At the HSEsol level, Ca5Zn4Ge [P4/mmm] shows a density of states within about 0.2 eV of the Fermi energy of 0.522 states/eV per atom.

At the MS0 level, a (1 0 0) slab of barium zinc aluminum silicide BaZnAlSi₂ [I4̄m2] (6.7 Å film) shows a density of states within about 0.2 eV of the Fermi energy of 0.460 states/eV per atom.

At the r2SCAN+SOC level, a PtSbTe(0 0 1) slab [P2₁3] (9.8 Å film) shows a density of states within about 0.2 eV of the Fermi energy of 0.389 states/eV per atom.

According to PBEsol, the (110) surface of ScPtAgZn [F-43m] (4.5 Å film) has a density of states within about 0.2 eV of the Fermi energy of 0.653 states/eV per atom.

At the HSE06 level, a (110) surface slab of intermetallic Sr₄ZnIn (about 8 Å thick) shows a density of states within about 0.2 eV of the Fermi energy of 0.735 states/eV per atom.

At the LDA level, an intermetallic YNi₂Cu₄(1 0 1) slab [I4/mmm] (11.3 Å film) shows a density of states within about 0.2 eV of the Fermi energy of 0.582 states/eV per atom.

At the SG4 level, a (101̄0) slab of yttrium gallium antimonide Y₆GaSb₂ [P6̄2m] (14.1 Å film) shows a density of states within about 0.2 eV of the Fermi energy of 1.248 states/eV per atom.

At the r2SCAN level, a (1 0 0) slab of yttrium ruthenium fluoride Y₂RuF₂ [I4/mmm] (12.2 Å film) (remark: doubtful) shows a density of states within about 0.2 eV of the Fermi energy of 0.168 states/eV per atom.

According to HSE06, an intermetallic Ti₃Co₂Cu₃(101̄0) slab [P6̄2m] (11.2 Å film) has a density of states within about 0.2 eV of the Fermi energy of 0.489 states/eV per atom.

According to BEEF-vdW, PrAl2Si2 [P-3m1] has a density of states within about 0.2 eV of the Fermi energy of 1.108 states/eV per atom, a near-EF spin polarization of 80.57 % and a max. atomic spin moment ms of 2.141 Bohr magnetons.

According to r2SCAN+rVV10, an intermetallic VCu₂(101̄0) slab [P6/mmm] (10.7 Å film) has a density of states within about 0.2 eV of the Fermi energy of 0.909 states/eV per atom.

According to HSE06, an intermetallic Ti₅RuFe₄(1 1 0) slab [P4/mmm] (4.2 Å film) has a density of states within about 0.2 eV of the Fermi energy of 0.597 states/eV per atom.

At the PBEsol level, intermetallic Ca₅Pd₄Ag [P4/mmm] shows a density of states within about 0.2 eV of the Fermi energy of 0.341 states/eV per atom.

According to PBEsol, intermetallic ZnIn₅Ga₄ [C2/m] (remark: doubtful) has a density of states within about 0.2 eV of the Fermi energy of 0.389 states/eV per atom.

At the HSE06 level, an ordered YTe₀.₅S₀.₅(112̄0) slab [P6₃/mmc] (6.0 Å film) shows a density of states within about 0.2 eV of the Fermi energy of 0.357 states/eV per atom.

At the r2SCAN level, a (112̄0) slab of zirconium selenide Zr₂Se [P6₃/mmc] (3.5 Å film) shows a density of states within about 0.2 eV of the Fermi energy of 0.796 states/eV per atom.

According to r2SCAN, the (110) surface of Sc2NiIn2Sn4 [Cmmm] (12.4 Å film) has a density of states within about 0.2 eV of the Fermi energy of 0.470 states/eV per atom.

According to HSE12s+SOC, Pt3CuAl2 [P4/mmm] has a density of states within about 0.2 eV of the Fermi energy of 0.236 states/eV per atom.

At the r2SCAN+SOC level, an intermetallic Ag₃Cu(1 0 0) slab [P4/nmm] (5.7 Å film) shows a density of states within about 0.2 eV of the Fermi energy of 0.291 states/eV per atom.

According to HSE06, a (0 0 1) slab of iron silicide Fe₁₃Si₂ [C2/m] (14.0 Å film) has a density of states within about 0.2 eV of the Fermi energy of 0.288 states/eV per atom, a near-EF spin polarization of -15.14 % and a max. atomic spin moment ms of 3.273 Bohr magnetons.

At the HSE06+D3(BJ) level, an isolated sheet of niobium tin sulfide NbSn₂S₆ [P3̄1m] (3 layers) shows a density of states within about 0.2 eV of the Fermi energy of 0.168 states/eV per atom.

According to PBEsol, intermetallic AgZn₄ [Immm] has a density of states within about 0.2 eV of the Fermi energy of 0.242 states/eV per atom.

According to HSE06, an intermetallic FeCo₂Al₃(1 1 0) slab [P4/mmm] (6.0 Å film) has a density of states within about 0.2 eV of the Fermi energy of 0.244 states/eV per atom, a near-EF spin polarization of 22.44 % and a max. atomic spin moment ms of 2.830 Bohr magnetons.

At the optB88-vdW level, intermetallic Sc₅Ru₄In [P4/mmm] shows a density of states within about 0.2 eV of the Fermi energy of 0.596 states/eV per atom.

According to LDA, the (100) surface of CoNi2Cu [I4/mmm] (7.0 Å film) has a density of states within about 0.2 eV of the Fermi energy of 1.409 states/eV per atom, a near-EF spin polarization of -69.85 % and a max. atomic spin moment ms of 1.740 Bohr magnetons.

According to OFR2, cobalt monosilicide [P2₁/c] has a density of states within about 0.2 eV of the Fermi energy of 0.159 states/eV per atom.

According to vdW-DF-cx, intermetallic LaYBi [I4/mmm] has a density of states within about 0.2 eV of the Fermi energy of 1.058 states/eV per atom.

At the r2SCAN level, the gold silver germanide Au₆Ag₂Ge [Cmmm] shows a density of states within about 0.2 eV of the Fermi energy of 0.314 states/eV per atom.

According to PBEsol, the (100) surface of Ru2CuAl3 [P4/nmm] (10.6 Å film) (remark: doubtful) has a density of states within about 0.2 eV of the Fermi energy of 0.435 states/eV per atom.

At the rev-vdW-DF2 level, a (1 0 1) slab of titanium niobium germanide Ti₄NbGe₃ [I4/mcm] (11.3 Å film) shows a density of states within about 0.2 eV of the Fermi energy of 0.993 states/eV per atom.

According to HSE06, a (1 0 0) slab of tantalum nickel arsenide TaNi₇As₂ [I4/mmm] (5.5 Å film) has a density of states within about 0.2 eV of the Fermi energy of 0.547 states/eV per atom.

According to PBEsol, the niobium indium sulfide NbInS₂ [P6̄m2] has a density of states within about 0.2 eV of the Fermi energy of 0.323 states/eV per atom and an average Fermi velocity of 4.288 10⁵ m/s.